Simulation summary

Formula; Symmetry; Theory; g(EF) [per eV per atom]
YScAu6; No. 12; r²SCAN; 0.43